Computed values

| Crystal | Case | Functional | Magnetic moment within the O's atomic spheres (at 57.24 fs) [μB] |
|---|---|---|---|
| α-cristobalite SiO2(101) at a coverage of 4.9 F/nm² | recoil ejection of O from the surface, kick 25° from the outward normal at a random open azimuth to the O atom, which has 2 O-Si bonds to the surface and lies 1.42 Å below the highest atom, 1.63 nm² cell at 0 K, one trajectory after a recoil of 14.03 eV | r2SCAN molecular dynamics | 1.53 |